First-principles data

Calculations on a Zn–N defect pair (ZnIn–NO) in bixbyite In2O3 (Ia-3) (charge -1, spin 1/2, on the In site with 6 O at a mean 2.19 Å, about C1 symmetry, nucleus: In with 5 O at 2.15 to 2.28 Å and 1 N at 2.16 Å, 2.16 Å from the atom with the most spin) with DD-PBE0 on HSE06 geometries yield an indium-115 quadrupole coupling constant eQV_zz/h of -122 MHz and a spin density integrated over the atom's Voronoi cell of -0.005 electrons.